Calculated properties

Compound, Space group, System, Theory, Remark, Result
trigonal TaOsAgO6, P312, under biaxial strain of -1% in the (0001) plane, LDA, -, computed E_gap 0.00 eV
rhombohedral TaTi3Si4C8, R3m, pressure: 2 GPa, PET-OMAD-S (machine-learned potential), -, volume per atom 11.7 Å³ per atom
trigonal Al4B2As5Sb, P3m1, -, LDA, -, ΔH_f -0.03 eV atom⁻¹
monoclinic Sc2Bi2Sb2S9, Cm, -, r2SCAN+D3(BJ), -, mass density 4.801 g/cm3; average nearest-neighbour interatomic distance 2.591 angstrom; lattice constant a 18.76 angstrom; b-axis length 3.821 angstrom; c-axis lattice parameter 13.01 angstrom; β angle of the conventional unit cell 129.5 degrees
rhombohedral Sr3Cr2O8, R-3m, uniaxial strain ε = +0.75% along [0001], r²SCAN, -, DOS near E_F (about ±0.4 eV) 0.380 states/eV per atom; DOS spin polarization near E_F 100 %; highest spin magnetic moment among all atomic sites 1.002 μ_B; strain energy 0.349 meV/atom; longitudinal stress in uniaxial tension (+) or compression (−) 1.184 GPa
monoclinic Mg2CdI6, C2/m, pressure: 2 GPa, rev-vdW-DF2, doubtful, harmonic mean of the directional hole effective masses 0.850 m_0
cubic Li2MoS4, Fd-3m, -, GGA-PBEsol, -, Poisson's ratio (Voigt–Reuss–Hill average) 0.298; longitudinal sound speed in the polycrystalline material 4.492 km/s; transverse sound velocity v_t of the polycrystalline aggregate 2.410 km/s; Θ_D (elastic) 297.9 K; harmonic mean of the directional hole effective masses 0.538 m_0
WMo3Se8, P-6m2, -, MGGAC, -, harmonic mean of the directional hole effective masses 1.058 m_0